{"formula": "hexagonal Ca₅Mg", "sg": "#187", "case": "neutral H at an interstitial site, 24-atom cell", "xc": "r2SCAN", "maximum atomic displacement in the host lattice [Å]": 0.287}
{"formula": "orthorhombic Mg₂YAg", "sg": "#63", "case": "neutral B at an interstitial site, 32-atom cell", "xc": "r2SCAN", "maximum atomic displacement in the host lattice [Å]": 0.155}
{"formula": "trigonal Ga₆PAs₂Sb₃", "sg": "#156", "case": "neutral O at an interstitial site, 48-atom cell", "xc": "PBEsol", "maximum atomic displacement in the host lattice [Å]": 0.588}
{"formula": "orthorhombic CaMg₄Rh", "sg": "#51", "case": "neutral Ca monovacancy, 48-atom cell", "xc": "r2SCAN", "maximum atomic displacement in the host lattice [Å]": 0.134}
{"formula": "Y2ScGaN4", "sg": "C2/m", "case": "neutral Y interstitial, 32-atom cell", "xc": "r2SCAN", "maximum atomic displacement in the host lattice [Å]": 2.259}
{"formula": "rhombohedral YNbNi₂Sn₂", "sg": "#160", "case": "neutral Sn interstitial, 24-atom cell", "xc": "r2SCAN", "maximum atomic displacement in the host lattice [Å]": 2.371}
{"formula": "tetragonal LaSc₃Zn₄", "sg": "#123", "case": "neutral La interstitial, 32-atom cell", "xc": "r2SCAN", "maximum atomic displacement in the host lattice [Å]": 1.321}
{"formula": "monoclinic Sn₄GeS₄Se", "sg": "#8", "case": "neutral Ge interstitial, 30-atom cell", "xc": "PBEsol", "remark": "doubtful: the result may have an error that comes from the set-up or the analysis", "maximum atomic displacement in the host lattice [Å]": 2.157}